Computed values

formula	symmetry	case	theory	remark	⁴⁷Ti QCC [MHz]	asymmetry parameter of the electric-field-gradient (EFG) tensor
rutile titania	P42/mnm	palladium-on-titanium substitution, charge +1, spin 1/2, about C1 symmetry, nucleus: Ti with 6 O at 1.80 to 2.16 Å, 2.16 Å from the atom with the most spin	HSE06	not checked against measurements; a lower, rearranged state exists; the sign means little, as η is near 1	-23.2	0.90